First-principles data

According to HSE06, the (010) surface of ZnSnO3 (space group Pnc2) (15.6 Å film) has a mean distance to the nearest neighbour of 2.019 Å, a distance between the film's outermost nuclei of 13.97 Å and a shortest distance between two atoms of 1.932 Å. According to r2SCAN, the (110) surface of LaNi2GeSb (space group P4/nmm) (8.6 Å film) has a mean distance to the nearest neighbour of 2.550 Å, a distance between the film's outermost nuclei of 7.128 Å and a shortest distance between two atoms of 2.331 Å. According to r2SCAN, a (100)-oriented ScNbSi surface (space group P4/nmm) (7.7 Å film) has a mean distance to the nearest neighbour of 2.685 Å, a distance between the film's outermost nuclei of 5.700 Å and a shortest distance between two atoms of 2.634 Å. According to PBEsol, a (010) film of Sc3RhGaAl2Sn2 (about 12 Å thick ({10-10} on the underlying hexagonal axes), with Hf for the outermost Sc) has a mean distance to the nearest neighbour of 2.660 Å, a height between the outermost atoms of 10.44 Å and a distance from a replaced site to the nearest atom of the rest of the film of 2.555 Å. According to r2SCAN, a (100)-oriented MnAuO3 surface (space group P21/m) (8.9 Å film) (remark: not the ground state) has a mean distance to the nearest neighbour of 1.912 Å, a distance between the film's outermost nuclei of 6.854 Å and a shortest distance between two atoms of 1.767 Å. At the r2SCAN level, a (0001)-oriented Y2Pt6Si surface (space group R-3m) (11.5 Å film) shows a mean distance to the nearest neighbour of 2.508 Å, a distance between the film's outermost nuclei of 9.192 Å and a shortest distance between two atoms of 2.377 Å. According to HSE06, a (010)-oriented Al2BAs3 surface (space group Imm2) (17.1 Å film) has a mean distance to the nearest neighbour of 2.220 Å, a distance between the film's outermost nuclei of 15.29 Å and a shortest distance between two atoms of 2.082 Å. At the r2SCAN level, a (110)-oriented MgIr2In surface (space group Fm-3m) (11.1 Å film) shows a mean distance to the nearest neighbour of 2.686 Å, a distance between the film's outermost nuclei of 9.377 Å and a shortest distance between two atoms of 2.605 Å. At the r2SCAN level, a (11-20)-oriented HfZrN2 surface (space group P-6m2) (7.9 Å film) shows a mean distance to the nearest neighbour of 2.156 Å, a distance between the film's outermost nuclei of 6.338 Å and a shortest distance between two atoms of 2.063 Å. At the r2SCAN level, the (010) surface of TaWMo2 (space group Imm2) (6.7 Å film) shows a mean distance to the nearest neighbour of 2.701 Å, a distance between the film's outermost nuclei of 4.492 Å and a shortest distance between two atoms of 2.669 Å. According to r2SCAN, a (100)-oriented CaRh2Ge2 surface (space group I4/mmm) (6.2 Å film) has a mean distance to the nearest neighbour of 2.550 Å, a distance between the film's outermost nuclei of 4.339 Å and a shortest distance between two atoms of 2.381 Å. At the r2SCAN level, a (11-20)-oriented Na2AgAuTe2 surface (space group P-6m2) (9.3 Å film) shows a mean distance to the nearest neighbour of 2.764 Å, a distance between the film's outermost nuclei of 8.170 Å and a shortest distance between two atoms of 2.589 Å. At the r2SCAN level, a (110)-oriented ZrNi5Al4 surface (space group P4/mmm) (6.1 Å film) shows a mean distance to the nearest neighbour of 2.455 Å, a distance between the film's outermost nuclei of 4.688 Å and a shortest distance between two atoms of 2.356 Å. At the HSE06 level, a (010)-oriented monoclinic wolframite-type copper tungstate surface (16.6 Å film) (remark: not the ground state) shows a mean distance to the nearest neighbour of 1.843 Å, a distance between the film's outermost nuclei of 15.69 Å and a shortest distance between two atoms of 1.730 Å. At the PBEsol level, a (11-20)-oriented RuRh2Co surface (space group R-3m) (5.3 Å film) shows a mean distance to the nearest neighbour of 2.464 Å, a distance between the film's outermost nuclei of 3.818 Å and a shortest distance between two atoms of 2.360 Å. According to r2SCAN, a (010)-oriented MnBiO4 surface (space group Cmmm) (6.7 Å film) has a mean distance to the nearest neighbour of 1.947 Å, a distance between the film's outermost nuclei of 5.685 Å and a shortest distance between two atoms of 1.875 Å. At the PBEsol level, a (010) film of Ba2YS3 (about 13 Å thick (on the ordered crystal's own axes), with O for the outermost S) shows a mean distance to the nearest neighbour of 2.627 Å, a height between the outermost atoms of 10.54 Å and a distance from a replaced site to the nearest atom of the rest of the film of 2.158 Å. At the HSE06+D3 level, a sheet of AuAlClBr3 (space group P1) (2 layers) shows a mean distance to the nearest neighbour of 2.278 Å, a height between the outermost atoms of 8.687 Å and a mean spacing of the layers of 5.173 Å. At the r2SCAN level, a (100)-oriented BaYBi surface (space group I4/mmm) (9.8 Å film) shows a mean distance to the nearest neighbour of 3.407 Å, a distance between the film's outermost nuclei of 8.073 Å and a shortest distance between two atoms of 3.259 Å. According to HSE06, a (100)-oriented Rb2CdF2Cl2 surface (space group I4/mmm) (6.9 Å film) has a mean distance to the nearest neighbour of 2.552 Å, a distance between the film's outermost nuclei of 5.071 Å and a shortest distance between two atoms of 2.211 Å. At the PBEsol level, a (11-20) film of ScAuIn (about 9 Å thick, with Mg for the outermost In) shows a mean distance to the nearest neighbour of 2.765 Å, a height between the outermost atoms of 8.026 Å and a distance from a replaced site to the nearest atom of the rest of the film of 2.712 Å. According to PBEsol, a (101) film of PtTe (about 14 Å thick, with Se for the outermost Te) has a mean distance to the nearest neighbour of 2.510 Å, a height between the outermost atoms of 10.85 Å and a distance from a replaced site to the nearest atom of the rest of the film of 2.377 Å. At the r2SCAN level, the (001) surface of HfTiAuN (space group Cmcm) (6.4 Å film) shows a mean distance to the nearest neighbour of 2.281 Å, a distance between the film's outermost nuclei of 4.588 Å and a shortest distance between two atoms of 2.039 Å. At the PBEsol level, a (010)-oriented Sr2ZnGa2 surface (space group C2/m) (4.7 Å film) shows a mean distance to the nearest neighbour of 2.731 Å, a distance between the film's outermost nuclei of 3.578 Å and a shortest distance between two atoms of 2.354 Å.